{"formula": "Pt₃W", "sg": "I4/mmm", "xc": "r2SCAN", "density ρ [g/cc]": 21.02, "mean nearest-neighbor separation [Å]": 2.749, "a-axis lattice constant [Å]": 3.888, "length of lattice vector c [Å]": 8.038, "average distance from the W site to its 12 nearest neighbors [Å]": 2.781}
{"formula": "Ga₄BAs₅", "sg": "R3m", "case": "-1% strain applied along the [112̄0] axis", "xc": "PBE0", "calculated band gap [eV]": 1.28}
{"formula": "CuLaMg", "sg": "P4/nmm", "xc": "HSE06", "calculated band gap [eV]": 0.00}
{"formula": "BeLiAs", "sg": "P6₃/mmc", "xc": "revTPSS", "formation energy [eV/atom]": -0.03}
{"formula": "Al₇Ru", "sg": "P2/m", "xc": "HSE06", "formation energy [eV/atom]": -0.20}
{"formula": "Fe₂RuOsP₈", "sg": "C2/m", "case": "-1% strain applied along the [001] axis", "xc": "SevenNet-0+D3(BJ) (machine-learned potential)", "E(ε) − E(0) [meV atom⁻¹]": 0.905, "σ (uniaxial, tension positive) [GPa]": -2.116}
{"formula": "ordered Sc₀.₂₅Ga₀.₅Al₀.₂₅N", "sg": "Amm2", "case": "-0.75% strain applied along the [100] axis", "xc": "DD-RSH-CAM", "calculated band gap [eV]": 4.02}
{"formula": "Al₃Fe₂Mn", "sg": "P4/mmm", "xc": "SOGGA", "lowest Γ-point phonon frequency excluding acoustic modes (imaginary reported as negative) [1/cm]": 177.6}